1. SiO₂(101) surface (α-cristobalite) bearing 4.9 OH/nm² as single silanols, reaction O-Co(C5H5)* + NH3 → O-Co(NH2)* + CpH (co-reactant's ligand exchange; following O-H* + CoCp2 → O-Co(C5H5)* + CpH; the grafted Co is bonded to one O and one OH of the surface), lateral cell area of 1.63 nm²: HSE06-D3(BJ)//r2SCAN+rVV10 (remark: r2SCAN+rVV10 missed its lab check on barriers; a spin crossing wasn't calculated; the reference surface isn't in its lowest form) E_a from the adsorbed state 1.93 eV, reverse activation barrier measured from the adsorbed final state 0.35 eV, effective energy barrier including the desorption step (largest climb from any state to any later state) 2.14 eV